Computed values

At the HSE06 level, ScIn₃GaN₅ (R3m, No. 160) (biaxial ε∥ = -2.25%, (0001) plane) shows a lattice constant a of 3.365 Å, a lattice constant c of 42.74 Å, a density of 6.289 g/cm³, a mean distance to the nearest neighbour of 2.054 Å, a shortest distance from In to its first shell of neighbours of 2.108 Å and a longest distance from In to its first shell of neighbours of 2.166 Å.

At the GGA-PBEsol level, La₂C (P-3m1, No. 164) (lattice fixed to that of Y₂C) shows a phonon-limited resistivity at 300 K of 58.9 μΩ cm.